DFT results

optB88-vdW//rev-vdW-DF2 predicts that IrF2* + H* → IrF* + HF* on IrAl(110) (Al/Ir termination) (remark: the same calculation in rev-vdW-DF2 missed its lab check; the surface itself rearranges; a lower path, on which other bonds change too, may exist; only an estimate, as no saddle converged; further bonds break past the saddle) has an activation barrier from reactants adsorbed at infinite separation of 1.29 eV.